With HSE, we obtain for SSeSn in P21/m, monoclinic a computed direct band gap of 1.471 eV.